Simulation summary

compound & symmetry & case & functional & remark & result \\
\hline
CsInCdCl6 & P312, No. 149 & on the lattice of CsGaCdCl6 & evGW0@r²SCAN & - & calculated bandgap energy 6.8 eV \\
chalcostibite copper antimony disulfide & - & at 3 GPa & PBEsol & - & hole effective mass (harmonic mean over directions) 2.072 m₀ \\
Ru2Hf2C3 & C2/m, No. 12 & - & r²SCAN & - & cell length a 10.62 Å; lattice parameter b 3.230 Å; lattice parameter c 5.339 Å; crystal density 11.37 g/cc; mean nearest-neighbour distance 2.108 Å; β (conventional cell) 108.4 ° \\
t-zirconium oxide & - & +0.75% shear strain between [100] and [001] & HSE06 & doubtful & hole effective mass (harmonic mean over directions) 1.221 m₀ \\
Sc3SiSe2 & C2/c & - & mTASK & - & density of states within about 0.4 eV of the Fermi energy 0.300 states/eV per atom \\
ordered Mg0.75Cd0.25F2 & Cmmm, No. 65 & +3% biaxial strain in the (100) plane, other dimensions held & PBEsol & - & mean nearest-neighbour distance 2.045 Å; minimum distance from Mg to its nearest neighbors 1.990 Å; maximum first-shell Mg–neighbour separation r_max 2.128 Å \\
SnCl3Br & Pmn21, No. 31 & at 2 GPa & r²SCAN & - & electron effective mass 0.69 m₀ \\
Mg2ZrGeO6 & R3, No. 146 & - & HSE06 & - & calculated bandgap energy 6.0 eV \\
D022 VPd3 & I4/mmm, No. 139 & - & HSE06 & - & magnetic moment 0.3 Bohr magnetons per atom \\
BiAlO3 & Pcca, No. 54 & - & PBEsol & - & ΘD (elastic) 368.9 K \\
LaFe2Pb & P63/mmc, No. 194 & - & LDA & - & polycrystalline longitudinal sound velocity 3.607 km/s; polycrystalline transverse sound velocity 1.683 km/s; ΘD (elastic) 206.3 K \\
MgLi5 & P-62m, No. 189 & - & r²SCAN & - & calculated bandgap energy 0.0 eV \\